crystal  case  method  remark  result
Si(111) with a monolayer of H (one on each outermost Si atom)  etch step (*Si)3SiBr + HF(g) → (*Si)2SiBrF + *SiH (HF breaking the Si-Si back bond), 1.15 nm² cell  r2SCAN+rVV10  not checked against measurements  ΔE_ads prior to reaction (< 0 when bound) -0.23 eV
alpha-cristobalite SiO2 (101) surface, single silanol coverage 4.9 /nm²  reaction O-SiMe3* + ZnEt2 → O-ZnEt* + SiMe3Et (inhibitor's displacement; following O-H* + SiMe3(NMe2) → O-SiMe3* + HNMe2; the grafted Si is bonded to one O of the surface), 1.63 nm² cell  ωB97M-V//r2SCAN+rVV10  not checked against measurements  adsorption energy of the reactant before it reacts (negative values mean binding) -0.75 eV; reaction energy from separated reactants to separated products 0.08 eV; E_rxn with the gaseous product still adsorbed, relative to the separated reactants -0.50 eV; energy cost of desorbing the gaseous product from the surface 0.57 eV
otherwise clean (10-10)-oriented GaN surface  reaction NH3(g) + H* → NH2* + H2(g) (exchange with a surface group; the molecule's H atom bonds to the surface group's H atom, and the rest of the molecule stays on the surface) at a surface Ga atom, 1.32 nm² cell  ωB97M-V//r2SCAN+rVV10  not checked against measurements  adsorption energy of the reactant before it reacts (negative values mean binding) -1.70 eV; reaction energy from separated reactants to separated products -0.18 eV; E_rxn with the gaseous product still adsorbed, relative to the separated reactants -0.35 eV; energy cost of desorbing the gaseous product from the surface 0.17 eV
Si0.5Ge0.5(100)-(2×1) surface, each dimer atom capped by one Cl  etch step (*Ge)(*GeCl)(*Si)SiCl + HCl(g) → (*Ge)(*GeCl)SiCl2 + *SiH (HCl breaking the Si-Si back bond), 1.22 nm² cell  r2SCAN+rVV10  not checked against measurements; one random arrangement of the alloy  ΔE_ads before reaction (negative if bound) -0.17 eV; reaction energy relative to the separated reactants -0.10 eV
H-passivated Si(001)-2×1, except at the reaction site, with a single C atom in the closest non-bonded top-layer site of the same type  reaction Ge2H6(g) → GeH3* + GeH3* (dissociative adsorption) at the two atoms of one dimer (bare Si and bare Si), 2.36 nm² cell  HSE06-D3(BJ)//r2SCAN+rVV10  not checked against measurements  adsorption energy of the reactant before it reacts (negative values mean binding) -0.63 eV; reaction energy ΔE, separated reactants → product, at the most favorable site found -2.86 eV
β-Ga2O3(010) slab with a fluorinated surface holding 11.6 F per nm²  ligand transfer F* + AlCl3 → Cl* + AlFCl2, which hands Cl to a top Ga atom (originally bonded to 3 F and 2 O), 1.37 nm² cell  rev-vdW-DF2//r2SCAN+rVV10  not checked against measurements; the surface is metastable, as it has a lower form  ΔE_ads before reaction (negative if bound) -2.15 eV; reaction energy from the separated reactants to the separated products -0.63 eV; energy change from the separated reactants to the products as adsorbed, desorption not included -2.16 eV; desorption energy of the gaseous reaction product 1.53 eV
bare TiO2(101) (anatase)  reaction Hf(NMe2)4 → Hf(NMe2)3* + NMe2* (dissociative adsorption), 1.16 nm² cell  HSE06-D3(BJ)//r2SCAN+rVV10  not checked against measurements  adsorption energy of the reactant before it reacts (negative values mean binding) -3.83 eV; reaction energy from separated reactants to product -3.10 eV; reaction energy ΔE, separated reactants → product, at the most favorable site found -3.81 eV
InF3 (01-12)  ligand transfer F* + Sn(acac)2 → acac* + SnF(acac), which hands acac to a top In atom (originally bonded to 6 F), 1.17 nm² cell  rev-vdW-DF2//r2SCAN+rVV10  not checked against measurements; crowded by its periodic images  ΔE_ads before reaction (negative if bound) -1.53 eV
hydroxylated α-Al2O3(0001) with 15.3 bridging OH/nm²  reaction O-Hf(NEtMe)3* + H2O → O-Hf(NEtMe)2(OH)* + HNEtMe (co-reactant's ligand exchange; following O-H* + Hf(NEtMe)4 → O-Hf(NEtMe)3* + HNEtMe; the grafted Hf is bonded to one O and two OH of the surface), 1.37 nm² cell  ωB97M-V//r2SCAN+rVV10  not checked against measurements  adsorption energy of the reactant before it reacts (negative values mean binding) -0.61 eV; reaction energy from separated reactants to separated products -0.65 eV; energy of the separated products relative to the separated reactants, at the best site found -0.74 eV; E_rxn with the gaseous product still adsorbed, relative to the separated reactants -1.28 eV; energy cost of desorbing the gaseous product from the surface 0.63 eV
clean Si0.75Ge0.25(001)-(2×1) with ain-plane = a_Si (ε = −1.0%)  reaction SiH4(g) → SiH3* + H* (dissociative adsorption) at the two atoms of one dimer (bare Si and bare Si), 2.36 nm² cell  HSE06-D3(BJ)//r2SCAN+rVV10  not checked against measurements; one random arrangement of the alloy  adsorption energy of the reactant before it reacts (negative values mean binding) -0.55 eV; reaction energy from separated reactants to product -2.26 eV
fluorinated rutile SnO2(110), with 4.7 terminal F and 4.7 bridging F per nm²  etch step *SnF + HF(g) → *SnF-F + H (on 1 O) (HF splitting its H-F bond), 1.29 nm² cell  HSE06-D3(BJ)//r2SCAN+rVV10  not checked against measurements; sensitive to the slab's thickness  ΔE_ads prior to reaction (< 0 when bound) -0.38 eV; product energy relative to the separated reactants 1.29 eV
hydroxylated MgO(111), with 13.1 bridging OH per nm²  reaction OH* + EtSH → SEt* + H2O (surface group's replacement), 0.91 nm² cell  RPBE//r2SCAN+rVV10  not checked against measurements  adsorption energy of the reactant before it reacts (negative values mean binding) 0.21 eV
aminated monoclinic HfO2(001), with 3.8 bridging NH2 and 3.8 bridging OH per nm²  reaction N-H* + MoO2Cl2 → N-MoO2Cl* + HCl (first ligand exchange), 1.06 nm² cell  RPBE//r2SCAN+rVV10  not checked against measurements  adsorption energy of the reactant before it reacts (negative values mean binding) -0.05 eV; reaction energy from separated reactants to separated products 1.00 eV; energy of the separated products relative to the separated reactants, at the best site found 0.91 eV; E_rxn with the gaseous product still adsorbed, relative to the separated reactants 1.05 eV; energy cost of desorbing the gaseous product from the surface -0.06 eV
hydroxylated wurtzite ZnO(0001) (5.6 bridging OH nm⁻²)  reaction O-H* + In(NMe2)3 → O-In(NMe2)2* + HNMe2 (first ligand exchange), 1.08 nm² cell  r2SCAN+rVV10  not checked against measurements; the polar slab has an unscreened field  adsorption energy of the reactant before it reacts (negative values mean binding) -3.24 eV; reaction energy from separated reactants to separated products -2.41 eV; E_rxn with the gaseous product still adsorbed, relative to the separated reactants -3.07 eV; energy cost of desorbing the gaseous product from the surface 0.66 eV
Ge(111) with a monolayer of H (one on each outermost Ge atom)  etch step (*Ge)SiH2F + H2O(g) → *GeH + SiH2F(OH)(g) (H2O breaking the last Si-Ge back bond), 1.25 nm² cell  HSE06-D3(BJ)//r2SCAN+rVV10  not checked against measurements  ΔE_ads prior to reaction (< 0 when bound) -0.26 eV; reaction energy from separated reactants to separated products -0.53 eV; energy of reaction from infinitely separated reactants to surface-bound products prior to desorption -0.80 eV; energy required to desorb the volatile reaction product 0.27 eV
β-Si3N4(0001) with 6.0 NH2 and 6.0 NH per nm²  reaction N-H* + SiH2I2 → N-SiHI2* + H2 (first ligand exchange), 1.50 nm² cell  HSE06-D3(BJ)//r2SCAN+rVV10 with a ωB97M-V cluster correction  not checked against measurements  ΔE_ads of the pre-reaction complex (negative when bound) -0.81 eV; reaction energy from separated reactants to separated products -1.22 eV; net energy change for adsorption plus surface reaction, starting from separated reactants and excluding product desorption -1.29 eV; ΔE for desorption of the volatile product 0.07 eV
Si0.25Ge0.75(001)-(2×1):H, with the reaction site excluded from the H coverage  reaction Si2H6(g) → SiH3* + SiH3* (dissociative adsorption) at the two atoms of one dimer (bare Si and bare Si), 2.51 nm² cell  rev-vdW-DF2//r2SCAN+rVV10  not checked against measurements; one random arrangement of the alloy  adsorption energy of the reactant before it reacts (negative values mean binding) -0.40 eV; reaction energy from separated reactants to product -2.39 eV